First-principles data

[r²SCAN+rVV10] NbS4 (space group C2/c), (010) surface, ending in S over 2 S, from the bulk band edges: ionization potential (IP) = 4.64 eV
[r2SCAN] corundum (Al₂O₃), Mg–vacancy defect pair (Mg_Al–v_O): lowest energy found at a separation of 3.22 Å relative to the nearest-neighbor pair (charge state +1) = 0.48 eV, lowest energy found at a separation of 3.43 Å relative to the nearest-neighbor pair (charge state +1) = 0.48 eV, lowest energy found at a separation of 3.56 Å relative to the nearest-neighbor pair (charge state +1) = 0.46 eV, lowest energy found at a separation of 3.86 Å relative to the nearest-neighbor pair (charge state +1) = 0.32 eV, lowest energy found at a separation of 4.16 Å relative to the nearest-neighbor pair (charge state +1) = 0.23 eV, lowest energy found at a separation of 4.33 Å relative to the nearest-neighbor pair (charge state +1) = 0.38 eV
[r2SCAN] Rb2Gd4Cu4S9 (space group C2/m), (20-1) surface, ending in S over S and Cu: site-projected magnetic moment of the outermost Gd atoms = 6.94 μ_B
[r²SCAN with HSE06 band edges] SrGa₂O₄ (space group P2₁/c), N replacing O (N_O), on the 4e position, fractional coordinates 0.45, 0.14, 0.47: number of singly occupied orbitals in the +3 charge state = 0.00, number of singly occupied orbitals in the +2 charge state = 1, number of singly occupied orbitals in the +1 charge state = 0.00, number of singly occupied orbitals in the 0 charge state = 1, number of singly occupied orbitals in the -1 charge state = 0.00
[HSE06] Sb₁.₇₅Y₀.₂₅S₃ (space group Pnma), configurationally random alloy: computed band gap including spin-orbit coupling = 2.07 eV, computed minimum direct band gap = 2.13 eV
[r²SCAN+rVV10] BeBr2 (space group Ibam), (010) surface, ending in Br over Be: directionally averaged tensile surface stress = 0.0 N/m
[r2SCAN] KCuAlF₆ (space group Pnma), (010) face, terminated by half a layer of F over half a layer of AlF₂, half a layer of F and KCuF₂: directionally averaged tensile surface stress = -0.3 N/m
[r²SCAN with HSE06 band edges] PdTiO4 (space group I41md), Al on Ti's site (remark: further charges may be stable): (0/−) charge transition level above the VBM = 0.12 eV, (0/−) charge transition level below the CBM = 2.04 eV